DFT results

Formula, Symmetry, System, Method, Result
trigonal Mg4Zn2S3Se3, P3m1, -, MACE-MPA-0 (machine-learned potential), enthalpy of formation -1.13 eV atom⁻¹
tetragonal SrAl2PtPb, I4mm, -, DFT (PBEsol), volume per atom 22.6 Å^3/atom
TiWVC3, P3m1, +1% biaxial strain in the (10-10) plane, OFR2, density of states N(E) averaged over approximately EF ± 0.2 eV 0.496 states/eV per atom
diamond (C), -, "[110] axis strained by -1.5%, remaining dimensions unchanged", r2SCAN meta-GGA, avg. NN distance rNN 1.528 Å; shortest C–neighbor distance in the first coordination shell 1.528 Å; d_max from C to its first coordination shell 1.542 Å
C11b Cr2Al, I4/mmm, -2% [100] uniaxial strain, HSE06 hybrid DFT, calculated bandgap energy 0.00 eV
tetragonal YRu2Ga2B, P4/mmm, -, DFT (PBEsol), basal-plane resistivity scaling figure of merit (ρ0λ) 21.09 10⁻¹⁶ Ω m²; out-of-plane (c-axis) ρλ product 23.97 10⁻¹⁶ Ω m²; νH 0.252; vL (polycrystal) 6.094 km s⁻¹; polycrystalline transverse sound velocity 3.511 km s⁻¹; elastic-constant Debye temperature TD 467.3 K
PtNiSe4, P2/m, on the lattice of PtNiS4, HSE06+D3(BJ), density of states N(E) averaged over approximately EF ± 0.2 eV 0.284 states/eV per atom
cubic Cs2AgBiBr6, Fm-3m, "(001) biaxial strain, ε = +1.5%", HSE06 hybrid DFT, calculated density 4.669 g/cm³; avg. NN distance rNN 3.073 Å; shortest Ag–neighbor distance in the first coordination shell 2.781 Å; d_max from Ag to its first coordination shell 2.927 Å; strain component in the direction normal to (001) -1.289 %